Calculated properties

Task: estimate the r2SCAN meta-GGA result for C in dilute solid solution in Ti₃GeN₂ (space group No. 194).
Answer: E_sol(C_N) -0.88 eV, heat of solution of carbon on the nitrogen sublattice at the solubility limit -0.04 eV and C_N defect relaxation volume ΔV_rel 2.2 Å³

Q: What does r2SCAN meta-GGA give for C in dilute solid solution in InHf₃N₂ (space group No. 194)?
A: The E_sol(C_N) is -2.09 eV, the heat of solution of carbon on the nitrogen sublattice at the solubility limit is 0.11 eV and the C_N defect relaxation volume ΔV_rel is 2.6 Å³.

Q: What does r2SCAN meta-GGA give for a dilute C solute in Hf11N12 (space group P-1)?
A: The E_sol(C_N) is -0.45 eV, the heat of solution of carbon on the nitrogen sublattice at the solubility limit is -0.09 eV and the C_N defect relaxation volume ΔV_rel is 2.2 Å³.

Task: estimate the r2SCAN meta-GGA result for C in dilute solid solution in TiNbN₂ (space group No. 123).
Answer: E_sol(C_N) -1.24 eV, heat of solution of carbon on the nitrogen sublattice at the solubility limit -0.43 eV and C_N defect relaxation volume ΔV_rel 1.5 Å³

Q: What does r2SCAN meta-GGA give for C in dilute solid solution in NaCl-type manganese mononitride?
A: The E_sol(C_N) is 1.07 eV, the heat of solution of carbon on the nitrogen sublattice at the solubility limit is 1.07 eV and the C_N defect relaxation volume ΔV_rel is -1.1 Å³.

Task: estimate the r2SCAN meta-GGA result for C in dilute solid solution in Ti₅TaN₆ (space group No. 12).
Answer: E_sol(C_N) -0.91 eV, heat of solution of carbon on the nitrogen sublattice at the solubility limit 0.07 eV and C_N defect relaxation volume ΔV_rel 1.3 Å³